DFT results

ReTe4W [P-6m2, no. 187] | DFT-LDA | density of states N(E) averaged over approximately EF ± 0.2 eV: 0.624 states/eV per atom
ZnSnAsSb [R3m], -2% uniaxial strain along [1-100] | DFT (PBEsol) | density of states N(E) averaged over approximately EF ± 0.2 eV: 0.064 states/eV per atom | energy relative to the unstrained structure: 2.623 meV atom⁻¹ | axial stress under uniaxial loading (tensile positive): -1.485 GPa
CCd3Te [Pmmm, no. 47], at p = 4 GPa | revTPSS | density of states N(E) averaged over approximately EF ± 0.2 eV: 0.221 states/eV per atom
Zr2Ti2CrN5 [Immm] | rSCAN | density of states N(E) averaged over approximately EF ± 0.2 eV: 0.341 states/eV per atom | spin polarization ratio near the Fermi energy: 4.24 % | maximum atom-resolved spin moment: 2.862 Bohr magnetons
hcp V [P63/mmc] | DFT (PBEsol) | density of states N(E) averaged over approximately EF ± 0.2 eV: 1.722 states/eV per atom
Ti2Nb3CN4 [Immm] | DFT (PBEsol) | density of states N(E) averaged over approximately EF ± 0.2 eV: 0.420 states/eV per atom
PbSe4W [P2/m, no. 10] | LDA (VWN) | density of states N(E) averaged over approximately EF ± 0.2 eV: 0.369 states/eV per atom
SnGeTe2 [P4mm] | rSCAN | density of states N(E) averaged over approximately EF ± 0.2 eV: 0.382 states/eV per atom | mean Fermi velocity ⟨vF⟩: 5.156 10⁵ m/s
BaFe2PAs [I4mm] | DFT-LDA | density of states N(E) averaged over approximately EF ± 0.2 eV: 0.574 states/eV per atom
PtRhRu2 [P3m1, no. 156] | optB88-vdW | density of states N(E) averaged over approximately EF ± 0.2 eV: 1.236 states/eV per atom
AuBiH4 [Cmmm, no. 65], at p = 1.5 GPa | DFT-LDA | density of states N(E) averaged over approximately EF ± 0.2 eV: 0.262 states/eV per atom
HfZrTiN3 [P3m1], +0.5% uniaxial strain along [0001] | DFT (PBE) | density of states N(E) averaged over approximately EF ± 0.2 eV: 0.357 states/eV per atom | energy relative to the unstrained structure: 0.271 meV atom⁻¹ | axial stress under uniaxial loading (tensile positive): 1.553 GPa
Mo6PtAl [Pm-3], +0.75% uniaxial strain along [111] | DFT (PBEsol) | density of states N(E) averaged over approximately EF ± 0.2 eV: 0.525 states/eV per atom | energy relative to the unstrained structure: 0.642 meV atom⁻¹ | axial stress under uniaxial loading (tensile positive): 1.966 GPa
iron oxychloride, ultrathin sheet | DFT (PBEsol) (remark: not the ground state) | density of states N(E) averaged over approximately EF ± 0.2 eV: 1.003 states/eV per atom | spin polarization ratio near the Fermi energy: -45.50 % | maximum atom-resolved spin moment: 3.351 Bohr magnetons
Heusler MnPd2Sb [Fm-3m] | DFT (PBEsol) | density of states N(E) averaged over approximately EF ± 0.2 eV: 0.436 states/eV per atom | mean Fermi velocity ⟨vF⟩: 5.336 10⁵ m/s | spin polarization ratio near the Fermi energy: -15.53 % | elastic stiffness coefficient c11: 138.0 GPa | elastic stiffness coefficient c12: 147.2 GPa | elastic stiffness coefficient c44: 60.54 GPa
Co4GePb [P-6m2, no. 187] | DFT (PBE) | density of states N(E) averaged over approximately EF ± 0.2 eV: 1.692 states/eV per atom | spin polarization ratio near the Fermi energy: -61.97 %